Calculations on orthorhombic RbZnNpS3 (#63) with r²SCAN+rVV10 yield a formation energy of -1.6 eV per atom.

Calculations on tetragonal NiPt5 (#123) with DFT-r2SCAN yield a net magnetization of 0.5 μ_B/atom.